Calculated properties

Crystal  System  Functional  Remark  Result
outward diffusive transport of boron at the stepped (211)-oriented Ir surface  1.4 × 10¹⁴ B atoms/cm², migration from the most favorable site 2.15–4.3 Å deep to the most favorable one no deeper than 2.15 Å  r²SCAN+rVV10 + harmonic transition-state theory on rescaled rev-vdW-DF2 geometries and vibrations  not checked against measurements  log10 k (k in s⁻¹) at 200 °C -4.4; log10 k (k in s⁻¹) at 300 °C -1.3; log10 k (k in s⁻¹) at 400 °C 0.9
BPSG with an atomic ratio B:P:Si = 3:2:14 (modeled as Si28B6P4O75)  reaction Si-O + HCl → Si-Cl + H-O of one molecule with one Si-O bond, one scissile bond of 1.62 Å selected for a low-lying transition state, with 4 O around the target Si and 2 Si around the leaving O, whose other bond is at 137° to it  transition-state theory on r²SCAN+rVV10  not checked against measurements; the glass is a bond-switching model; may be several orders of magnitude too high; rough, as the saddle's unstable mode wasn't resolved; a higher saddle may lie on the way; no tunnelling or back reaction  log10(k/s⁻¹) at 25 °C, with the molecule already next to the bond -11.1; log₁₀ k_eff (effective rate per bond in s⁻¹, equilibrium with 1 bar gas, 25 °C) -11.1
amorphous SnO2  reaction Sn-O + CH3OH → Sn-OCH3 + H-O of one molecule with one Sn-O bond, at one 2.09 Å bond picked for a low product, with the attacked Sn bonded to 6 O, and the leaving O to 3 Sn at angles of 106° and 124° to the bond  transition-state theory on r²SCAN+rVV10  not checked against measurements; a learned potential made the glass; other bonds change too; the search is unsure in glasses with a metal; includes the molecule's move from another atom, where it may react more easily; a higher saddle may lie on the way; no tunnelling or back reaction  log10(k/s⁻¹) at 400 °C, with the molecule already next to the bond 4.8; log10(k/s⁻¹) at 900 °C, with the molecule already next to the bond 8.7
SiOCN glass (H atomic fraction 11%, model stoichiometry Si40O40N18C10H14)  reaction Si-O + HBr → Si-Br + H-O of one molecule with one Si-O bond, one scissile bond of 1.63 Å selected for a low-lying transition state, with 4 O around the target Si and 2 Si around the leaving O, whose other bond is at 144° to it  transition-state theory on r²SCAN+rVV10  not checked against measurements; the glass is a bond-switching model; may be several orders of magnitude too high; rough, as the saddle's unstable mode wasn't resolved; no tunnelling or back reaction  log10(k/s⁻¹) at 25 °C, with the molecule already next to the bond -4.2; log₁₀ k_eff (effective rate per bond in s⁻¹, equilibrium with 1 bar gas, 25 °C) -4.2
outward diffusion of S at the stepped Rh(211) surface  1.4 S atoms/nm², from its most stable site up to 2.15 Å deep to that on the surface  BEEF-vdW + harmonic transition-state theory on rescaled rev-vdW-DF2 geometries and vibrations  not checked against measurements; a host atom moved far off its site; rough, as the saddle is mainly a motion of other atoms; the saddle leads to a state with a displaced host atom  log10 k (k in s⁻¹) at 200 °C 10.3; log10 k (k in s⁻¹) at 300 °C 10.8; log10 k (k in s⁻¹) at 400 °C 11.1
vitreous MgSiO3  reaction Mg-O + NH3 → Mg-NH2 + H-O of one molecule with one Mg-O bond, at one 1.88 Å Mg–O bond chosen for a low-energy product, with the attacked Mg bonded to 4 O and the leaving O bonded to 1 Si and 2 Mg at 118° and 119° to the bond  transition-state theory on r²SCAN+rVV10  not checked against measurements; a learned potential made the glass; other bonds change too; may be several orders of magnitude too high; the search is unsure in glasses with a metal; the attacked bond doesn't fully break; no tunnelling or back reaction  log10(k/s⁻¹) at 25 °C, with the molecule already next to the bond -22.3; log₁₀ k_eff (effective rate per bond in s⁻¹, equilibrium with 1 bar gas, 25 °C) -22.3
amorphous GeS2  reaction Ge-S + H2S → Ge-SH + H-S of one molecule with one Ge-S bond, at one 2.26 Å bond picked as typical, with the attacked Ge bonded to 4 S, and the leaving S to 2 Ge at an angle of 82° to the bond  transition-state theory on r²SCAN+rVV10  not checked against measurements; a learned potential made the glass; may be several orders of magnitude too high; no tunnelling or back reaction  log10(k/s⁻¹) at 25 °C, with the molecule already next to the bond 5.4; log₁₀ k_eff (effective rate per bond in s⁻¹, equilibrium with 1 bar gas, 25 °C) -16.5
hydrogenated amorphous SiC with 42 atomic percent hydrogen (simulated as Si40C44H60)  reaction Si-C + H2S → Si-SH + H-C of one molecule with one Si-C bond, at one 1.9 Å bond chosen for a low-lying TS, where the attacked Si has 4 C neighbors and the leaving C has 4 Si, at 86°, 121° and 122° to the bond  transition-state theory on r²SCAN+rVV10  not checked against measurements; the glass is a bond-switching model; may be several orders of magnitude too high; rough, as the saddle's unstable mode wasn't resolved; no tunnelling or back reaction  log10(k/s⁻¹) at 25 °C, with the molecule already next to the bond -5.4; log₁₀ k_eff (effective rate per bond in s⁻¹, equilibrium with 1 bar gas, 25 °C) -19.5
vitreous GeO2  reaction Ge-O + HCl → Ge-Cl + H-O of one molecule with one Ge-O bond, attack on Ge bonded to 4 O, cleaving one typical 1.74 Å bond to O that bridges 2 Ge at 127°  transition-state theory on r²SCAN+rVV10  not checked against measurements; a learned potential made the glass; other bonds change too; may be several orders of magnitude too high; rough, as the saddle's unstable mode wasn't resolved; the attacked bond doesn't fully break; a higher saddle may lie on the way; no tunnelling or back reaction  log10(k/s⁻¹) at 25 °C, with the molecule already next to the bond -6.7; log₁₀ k_eff (effective rate per bond in s⁻¹, equilibrium with 1 bar gas, 25 °C) -7.0
amorphous HfSiO4  reaction Si-O + CH3OH → Si-OCH3 + H-O of one molecule with one Si-O bond, at one 1.6 Å bond picked for a low transition state, with the attacked Si bonded to 4 O, and the leaving O to 1 Si and 1 Hf at an angle of 151° to the bond  transition-state theory on r²SCAN+rVV10  not checked against measurements; a learned potential made the glass; other bonds change too; may be several orders of magnitude too high; the search is unsure in glasses with a metal; includes the molecule's move from another atom, where it may react more easily; the attacked bond doesn't fully break; no tunnelling or back reaction  log10(k/s⁻¹) at 25 °C, with the molecule already next to the bond -9.1